Simulation summary

Formula & Space group & System & Functional & Remark & Result \\
\hline
monoclinic AgMgInTe3 & Cm & - & r2SCAN+rVV10 & - & calculated EP at the smallest direct gap 1.64 eV \\
LiGaS2 & Pna21 & - & r²SCAN & - & calculated EP at the smallest direct gap 3.13 eV \\
Ca3In2O6 & Pbam & - & r²SCAN & - & calculated EP at the smallest direct gap 0.38 eV \\
trigonal BaCd2P2 & P-3m1 & - & r²SCAN & - & calculated EP at the smallest direct gap 5.84 eV \\
tetragonal MgZrN2 & I4_1/amd & - & r²SCAN & - & calculated EP at the smallest direct gap 0.00 eV \\
MgMnSiO4 olivine & - & - & r2SCAN+U & - & calculated EP at the smallest direct gap 0.11 eV; calculated optical absorption edge minus bandgap 1.06 eV; birefringence at 589 nm 0.006; index of refraction n for 589 nm light 1.77 \\
monoclinic HgIn4P4S & Cm & - & r2SCAN+rVV10 & - & calculated EP at the smallest direct gap 7.59 eV \\
LiInSe2 & Pna21 & - & r²SCAN & - & calculated EP at the smallest direct gap 2.56 eV \\
Al2AsP & P-4m2 & - & r²SCAN & - & calculated EP at the smallest direct gap 0.02 eV \\
Cd4BeTe5 & I-4 & gap: HSE06, wavelength: 589, thickness: 30 & r²SCAN & - & calculated EP at the smallest direct gap 12.49 eV \\
monoclinic InNbO4 & P2/c & gap: HSE06, wavelength: 589, thickness: 500 & r²SCAN & - & calculated EP at the smallest direct gap 0.31 eV \\
rhombohedral NdSb3Te6 & R-3m & - & r²SCAN & 4f levels left out & calculated EP at the smallest direct gap 0.11 eV \\
orthorhombic BaTi2O5 & Cmcm & gap: HSE06, wavelength: 589, thickness: 500 & r²SCAN & - & calculated EP at the smallest direct gap 0.00 eV \\
stannite Cu2CdGeSe4 & I-42m & - & r²SCAN & - & calculated EP at the smallest direct gap 3.01 eV \\
cubic YSc3O6 & Ia-3 & - & r²SCAN & - & calculated EP at the smallest direct gap 0.00 eV \\
orthorhombic Ti3GeO8 & C222 & gap: HSE06, wavelength: 589, thickness: 500 & r²SCAN & - & calculated EP at the smallest direct gap 0.01 eV \\